{"formula": "Pb3C2Ge", "sg": "P3m1", "case": "+1.5% biaxial strain in the (0001) plane", "xc": "MACE-MPA-0 (machine-learned potential)", "elastic strain energy [meV/atom]": 1.654, "mean in-plane stress (negative in compression) [GPa]": 0.723}
{"formula": "rhombohedral Ta4Nb3C7", "sg": "R-3m, No. 166", "case": "-2% biaxial strain in the (0001) plane", "xc": "PET-OMat-S (machine-learned potential)", "elastic strain energy [meV/atom]": 14.95, "mean in-plane stress (negative in compression) [GPa]": -11.08}
{"formula": "rhombohedral BaTiO3", "sg": "R3m, No. 160", "case": "+0.8% biaxial strain in the (0001) plane", "xc": "PET-MAD-S 1.6 (machine-learned potential)", "elastic strain energy [meV/atom]": 1.527, "mean in-plane stress (negative in compression) [GPa]": 2.297}
{"formula": "rhombohedral InGaAl2O6", "sg": "R3, No. 146", "case": "-3% biaxial strain in the (10-10) plane", "xc": "MACE-MPA-0 (machine-learned potential)", "elastic strain energy [meV/atom]": 20.26, "mean in-plane stress (negative in compression) [GPa]": -11.10}